Computed values

Compound & Space group & Method & Energy relative to the composition-weighted average of MgCdS$_2$ and MgCdTe$_2$ in their Cm forms [meV/atom] \\
\hline
monoclinic Mg$_2$Cd$_2$Te$_3$S & Cm & r²SCAN0 & 12.79 \\